Calculated properties

amorphous 1:3:2 indium-gallium-zinc oxide, Ga atom (neighbours O at 1.80, 1.81, 1.89 and 1.89 Å; nearest metal Ga at 3.09 Å; 2.49 Å from the defect) at interstitial H (charge 0; as H on metal; nearest metals Zn at 1.9 Å, Zn at 2.5 Å, Ga at 2.5 Å, Zn at 2.7 Å and Ga at 3.0 Å) by LAK on r2SCAN geometries (remark: a learned potential made the glass; the structure isn't a minimum in HSE06; this form is never the stable one in HSE06) => net s spin on the atom (in its PAW sphere) -0.003 electrons, net p spin on the atom (in its PAW sphere) -0.005 electrons, net d spin on the atom (in its PAW sphere) 0.000 electrons
amorphous InGaZnO4 with a low mass density of 4.75 g cm⁻³, Zn atom (neighbours O at 1.89, 1.93, 2.03 and 2.04 Å; nearest metal In at 2.90 Å; 4.15 Å from the defect) at interstitial H (charge 0; as H on metal; nearest metals In at 2.3 Å, In at 2.5 Å, In at 2.6 Å, Ga at 2.7 Å and In at 2.8 Å) by HSE06 on r2SCAN geometries (remark: a learned potential made the glass; the structure isn't a minimum in HSE06; this form is never the stable one in HSE06) => net s spin on the atom (in its PAW sphere) 0.004 electrons, net p spin on the atom (in its PAW sphere) 0.006 electrons, net d spin on the atom (in its PAW sphere) 0.002 electrons
amorphous 3:1:2 indium-gallium-zinc oxide, In atom (neighbours O at 2.05, 2.13, 2.17 and 2.18 Å; H at 1.84 Å; nearest metal Zn at 3.05 Å; 1.84 Å from the defect) at an O vacancy holding one H (charge 0; as H on metal; the missing O was bonded to 3 In; nearest metals In at 2.0 Å, In at 2.2 Å, In at 2.4 Å, Zn at 3.4 Å and Zn at 3.5 Å) by HSE06 on r2SCAN geometries (remark: a learned potential made the glass; it may ionize in a larger cell; this form is never the stable one in HSE06) => net s spin on the atom (in its PAW sphere) 0.030 electrons, net p spin on the atom (in its PAW sphere) 0.028 electrons, net d spin on the atom (in its PAW sphere) 0.004 electrons
a-Ga2O3, Ga atom (neighbours O at 1.88, 1.91, 1.93 and 2.09 Å; H at 1.69 Å; nearest metal Ga at 2.84 Å; 1.69 Å from the defect) at an O vacancy holding one H (charge 0; as H on metal; the missing O was bonded to 3 Ga; nearest metals Ga at 1.6 Å, Ga at 1.8 Å, Ga at 2.0 Å, Ga at 3.2 Å and Ga at 3.4 Å) by LAK on r2SCAN geometries (remark: a learned potential made the glass; this form is never the stable one in HSE06) => net s spin on the atom (in its PAW sphere) 0.052 electrons, net p spin on the atom (in its PAW sphere) 0.051 electrons, net d spin on the atom (in its PAW sphere) 0.009 electrons
amorphous 1:3:6 indium-gallium-zinc oxide, In atom (neighbours O at 2.06, 2.09, 2.15, 2.15 and 2.20 Å; nearest metal Zn at 2.97 Å; 5.11 Å from the defect) at an O vacancy holding one H (charge 0; as H on metal; the missing O was bonded to 1 In, 2 Ga and 1 Zn; nearest metals Ga at 1.7 Å, Ga at 1.9 Å, Zn at 1.9 Å, In at 2.6 Å and Ga at 3.2 Å) by HSE06 on r2SCAN geometries (remark: a learned potential made the glass; this form is never the stable one in HSE06) => net s spin on the atom (in its PAW sphere) 0.002 electrons, net p spin on the atom (in its PAW sphere) 0.002 electrons, net d spin on the atom (in its PAW sphere) 0.001 electrons
amorphous 1:1:2 indium-gallium-zinc oxide, H atom (neighbours Zn at 1.67 Å (which has 4 O), In at 2.19 Å (5 O); nearest O at 2.17 and 2.40 Å) with the most spin in its sphere at interstitial H (charge 0; as H on metal; nearest metals Zn at 1.7 Å, In at 2.2 Å, Zn at 2.4 Å, Zn at 2.6 Å and Zn at 3.2 Å) by r²SCAN (remark: a learned potential made the glass; the structure isn't a minimum in HSE06; this form is never the stable one in HSE06) => net s spin on the atom (in its PAW sphere) 0.187 electrons
amorphous ternary oxide containing gallium and zinc in a mole ratio of 1 to 5, Zn atom (neighbours O at 2.01, 2.07 and 2.11 Å; H at 1.70 Å; nearest metal Zn at 2.61 Å; 1.7 Å from the defect) at an O vacancy holding one H (charge 0; as H on metal; the missing O was bonded to 4 Zn; nearest metals Zn at 1.7 Å, Zn at 2.1 Å, Zn at 2.2 Å, Zn at 2.7 Å and Ga at 3.2 Å) by r²SCAN (remark: a learned potential made the glass; it may ionize in a larger cell; this form is never the stable one in HSE06) => net s spin on the atom (in its PAW sphere) 0.023 electrons, net p spin on the atom (in its PAW sphere) 0.026 electrons, net d spin on the atom (in its PAW sphere) 0.011 electrons